DFT results

When the oxidative attack of aqueous HO$_2$⁻ on the Si–Ge bond of the SiH$_3$–GeH$_3$ cluster model of SiGe (3 further explicit waters, etchant at 1 mol/L, multistep oxidation) is calculated with r2SCAN-D4/SMD//B3LYP-D4 (remark: this method missed its lab check; the change with temperature is unreliable; ωB97M-V's barriers for Ge and SiGe are far above those from measured etch rates), the lg(k/s⁻¹) per bond from Eyring theory at 80 °C and c(etchant) = 1 mol/L is 6.5. When the aqueous oxidation of the Si-C bond of SiF3-CH3 (a cluster model of a low-k organosilicate) by HO2⁻ (3 further explicit waters, etchant at 1 mol/L, multistep oxidation) is calculated with PBE0-D3(BJ)/SMD//B3LYP-D4 (remark: this method missed its lab check; the change with temperature is unreliable; B3LYP-D4 and ωB97M-V disagree, so the saddle may be misplaced), the lg(k/s⁻¹) per bond from Eyring theory at 80 °C and c(etchant) = 1 mol/L is -3.0. When aqueous In–P hydrolysis (cluster: In(OH)$_2$(H$_2$O)-PH$_2$, model for: InP, reagent: H2O, assisting species: NH$_3$) (3 further explicit waters, etchant at 1 mol/L, hydrolysis) is calculated with r2SCAN-D4/SMD//B3LYP-D4 (remark: this method missed its lab check; the change with temperature is unreliable; the metal has fewer neighbors than in many solids, so may react far more easily than its film; the metal may hold too few waters; ωB97M-V's barriers on metals are below measured ones), the lg(k/s⁻¹) per bond from Eyring theory at 80 °C and c(etchant) = 1 mol/L is -0.2. We ran r2SCAN-D4/SMD//B3LYP-D4 on the H$_3$PO$_4$-promoted aqueous hydrolysis of the Si-Si bond of Si(SiH$_3$)F$_2$-SiH$_3$ (Si cluster model) (3 further explicit waters, etchant at 1 mol/L, associative path) (remark: this method missed its lab check; the change with temperature is unreliable) and found that its lg(k/s⁻¹) per bond from Eyring theory at 80 °C and c(etchant) = 1 mol/L is -0.7 and its lg(k/s⁻¹) per bond from Eyring theory at 160 °C and c(etchant) = 1 mol/L is 0.1.